Calculated properties

Crystal, Case, Functional, Remark, Surface stress along the cell's 5.20 Å edge (positive if tensile) [N/m], Surface stress perpendicular to the cell's 5.20 Å edge (positive if tensile) [N/m], Magnitude of the shear surface stress along the cell's 5.20 Å edge [N/m]
free-standing (100) slab of tetragonal (P42/nmc) ZrO2 with 12 cation layers, "Miller indices referred to a 3.6 × 3.6 × 5.2 Å cell, clean surface", r²SCAN+rVV10, not checked against measurements, -5.32, 8.59, 0.05
freestanding (110)-oriented nonpolar Pbcn HfO2 thin film with a thickness of 4 cation layers, "Miller indices referred to a 4.9 × 5.7 × 5.2 Å cell, 3 H2O adsorbed per 39 Å² surface cell on each side", r²SCAN+rVV10, not checked against measurements, -0.10, 0.75, 0.04